{"compound": "thermal Rh ALD on a Rh(100) surface with MeCpRh(CHD) as precursor and HCOOH as co-reactant", "system": "doses: 10 Pa for 2 s then 100 Pa for 10 s, with 5 s purges, chd: 1,3-cyclohexadiene", "method": "a mean-field microkinetic model on optB88-vdW//rev-vdW-DF2 (worse than guessing on published processes)", "remark": "this model missed its lab check; the model has no sink for the precursor's carbon, so any that stays limits growth; self-limited growth", "net Rh growth per cycle at 400 °C [atoms/nm²]": 2.4}